DFT results

* La3N3Ni2PSb [Cmcm, No. 63]: r²SCAN+rVV10 (remark: doubtful: it includes the strain energy of another functional's geometry) mixing energy relative to La3Ni2N3P2 and La3Ni2N3Sb2 in the I4/mmm structure 14.45 meV per atom